DFT results

## PtN2 (space group Pa-3), +1.6% biaxial strain in the (001) plane
HISS results
theoretical E_g (direct): 3.100 eV
hole eff. mass (directional harmonic avg.): 0.276 m0

## RbCrSe2O8 (space group P-3), lattice parameters set to RbCrS2O8 values
HSE06 results
nearest-neighbor distance averaged over all atoms: 1.768 Å
mean bond length between the Se site and its 4 nearest neighbours: 1.637 Å

## monoclinic lanthanum dititanate
r2SCAN+D3(BJ) results
E_form: -3.68 eV per atom

## HgBr2 (mercuric bromide) (space group Cmc21)
LDA results
remark: doubtful
hole eff. mass (directional harmonic avg.): 1.248 m0

## Pd5Al (space group P4/mmm)
HISS results
DOS within ~0.2 eV of E_F: 0.562 states/eV per atom

## Rh2Pt3 (space group R-3m)
r²SCAN results
DOS within ~0.2 eV of E_F: 1.599 states/eV per atom

## TiOsFeAl (space group F-43m), +3.6% biaxial (001) strain at constant perpendicular cell length
HSE06 results
theoretical energy band gap: 0.00 eV

## FePO4 (iron phosphate) (space group I41/a), at 6 gigapascals
r²SCAN results
magnetic moment: 0.83 Bohr magnetons per atom